{"compound": "ScCoBe", "space_group": "Cmcm", "method": "r²SCAN", "K0 [GPa]": 116}
{"compound": "Ba2LaUO6", "space_group": "P21/c", "method": "r²SCAN", "K0 [GPa]": 116}
{"compound": "ScCoAl5", "space_group": "P4/mmm", "method": "r²SCAN", "K0 [GPa]": 109}
{"compound": "GdGaAl", "space_group": "P63/mmc", "method": "r²SCAN", "K0 [GPa]": 72}
{"compound": "TiCrSi", "space_group": "P-62m", "method": "r²SCAN", "K0 [GPa]": 145}
{"compound": "Pr5C2Cl9", "space_group": "P-1", "method": "r²SCAN+rVV10", "K0 [GPa]": 45}
{"compound": "orthorhombic CsSnBr3", "method": "r²SCAN+rVV10", "K0 [GPa]": 22}
{"compound": "Cs2GeF6", "space_group": "Fm-3m", "method": "r²SCAN", "K0 [GPa]": 19}
{"compound": "RbBePO4", "space_group": "P63", "method": "r²SCAN+rVV10", "K0 [GPa]": 86}
{"compound": "LaMgAg", "space_group": "P-62m", "method": "r²SCAN", "K0 [GPa]": 50}
{"compound": "EuGa2Al2", "space_group": "I4/mmm", "method": "r²SCAN", "K0 [GPa]": 66}
{"compound": "TmNiB2", "space_group": "Pnma", "method": "GGA-PBE", "K0 [GPa]": 157}
{"compound": "Os2ZrSi", "space_group": "Fm-3m", "method": "r²SCAN+rVV10", "K0 [GPa]": 268}
{"compound": "LiBF4", "space_group": "R-3", "method": "r²SCAN+rVV10", "K0 [GPa]": 8}
{"compound": "RhAsS", "space_group": "Pca21", "system": "no spin", "method": "r²SCAN", "K0 [GPa]": 155}
{"compound": "BaPd2Cu3", "space_group": "P6/mmm", "method": "r²SCAN", "K0 [GPa]": 95}